Calculated properties

We ran r²SCAN on a (101) slab of CuTi$_{2}$ (#139) (a half layer of Cu termination above Ti) and found that its outer atoms move out from slab middle (Cu) is -0.07 Å.
When a (001) slab of Co$_{7}$Nb$_{2}$ (#69) (2 Co termination above Nb) is calculated with r²SCAN, the outer atoms move out from slab middle (Co) is -0.06 Å.